DFT results

- amorphous InGaZnO4 (a-InGaZnO4), O atom (bonded to 1 In, 1 Ga and 2 Zn; 2.34 Å from the defect) at an O vacancy (charge +2; the missing O was bonded to 3 In and 1 Ga; nearest metals Ga at 2.2 Å, In at 2.2 Å, In at 2.3 Å, In at 2.6 Å and Ga at 3.4 Å): LAK on r2SCAN geometries (remark: such values missed their lab check; a learned potential made the glass) ¹⁷O quadrupolar coupling constant C_Q 3.14 MHz